Computed values

r²SCAN gives Li<sub>4</sub>SrCu<sub>3</sub>F<sub>12</sub> in #204 (remark: the magnetic order is undecided) a maximum magnetic moment on an individual atom of 0.76 μB, a saturation magnetization of 0.17 T and an E(lowest non-FM order) − E(FM) of 0.0 meV per magnetic atom.
r²SCAN predicts that ordered CsBa<sub>0.5</sub>Ca<sub>0.5</sub>H<sub>3</sub> in #225 has a cell volume per atom of 23.1 Å^3/atom.
r2SCANh predicts that NiGa<sub>15</sub>AlSn<sub>7</sub>O<sub>40</sub> in #1 has a theoretical band gap E<sub>g</sub> of 2.58 eV.
In experiments on SiC (4H, P63mc), the density is 3.2 g/cm³. In experiments on SiC (β, F-43m), the cohesive energy is 1227 kJ/mol (0 K, from formation enthalpies). r²SCAN predicts that SiC (silicon carbide) in #156 has a density ρ of 3.18 g/cm3, a signed distance to the hull of all other phases (positive above) of 51 meV/atom and an atomization energy per atom of 6.39 eV/atom.
r²SCAN predicts that L21 Co<sub>2</sub>TaSi has a cell volume per atom of 12.5 Å^3/atom.
r²SCAN gives Ti<sub>6</sub>AlGeN<sub>2</sub> in #155 (no spin) a cell volume per atom of 13.7 Å^3/atom.
HSE06 predicts that Cs<sub>4</sub>Ge<sub>11</sub>Si<sub>12</sub> in #223 has a theoretical band gap E<sub>g</sub> of 0.00 eV.
r²SCAN gives GdLuGaAlO<sub>6</sub>(-112) in #2 (against: GaN) (remark: about 0.3 eV less on a face of like energy) an ionization energy (IE) calculated with a semilocal XC functional of 7.26 eV and an electron affinity at the semilocal level of 2.07 eV.